Calculated properties

At the r2SCAN+rVV10 level, SnH4 adsorbed on bare Cu(111) (coverage 1.14 per nm², reacted: split into SnH2 (on Cu) and 2 × H (on Cu), 2 Sn-H bonds opened) shows a nonlocal dispersion contribution to the adsorption energy of -0.34 eV.